Calculated properties

GaMe3 adsorbed on 4H-SiC(000-1), with one H on each top C atom, 1.02 intact molecules per nm² | r²SCAN+rVV10 | shortest nonbonded distance from adsorbate Ga to surface H: 2.93 Å